Calculated properties

anatase IrO2
functional: SevenNet-l3i5 (machine-learned potential)
formation energy per atom: -0.51 eV atom⁻¹
experiment: IrO2 (P42/mnm): formation enthalpy = -241.5 kJ/mol (298 K)

nickel platinum silicide Ni2Pt4Si3 (space group Amm2)
functional: LDA
remark: doubtful: it includes the strain energy of another functional's geometry
formation energy per atom: -0.60 eV atom⁻¹

tantalum arsenide TaAs2 (space group C2/m)
functional: r2SCAN
remark: doubtful: it includes the strain energy of another functional's geometry
formation energy per atom: -0.53 eV atom⁻¹

Ge1 N2 Sn1 (space group Ima2)
functional: r2SCAN+rVV10
remark: doubtful: it includes the strain energy of another functional's geometry
formation energy per atom: -0.07 eV atom⁻¹

CdZnO2 (space group Cm)
functional: LDA
remark: doubtful: it includes the strain energy of another functional's geometry
formation energy per atom: -1.45 eV atom⁻¹

MgCd2Cl6 (space group P-31m)
functional: vdW-DF-C09
formation energy per atom: -1.65 eV atom⁻¹

Zr3TiTe8 (space group P2/m)
functional: r2SCAN+rVV10
remark: doubtful: it includes the strain energy of another functional's geometry
formation energy per atom: -0.96 eV atom⁻¹

Ga3AsPN (space group P21)
functional: r2SCAN+rVV10
remark: doubtful: it includes the strain energy of another functional's geometry
formation energy per atom: -0.44 eV atom⁻¹